Simulation summary

## Ga1 Ni2 Zn1 [Fm-3m]
r2SCAN results
formation energy: -0.33 eV per atom

## C3 Ga1 Nb4 [P63/mmc]
r2SCAN results
2p-projected electron count per C site in the occupied bands: 3.2
E_F-referenced center of mass of the occupied C 2p partial DOS: -4.77 eV